DFT results

Cs2NaAlBr5F [I4mm]; r²SCAN; volume per atom 30 Å³ per atom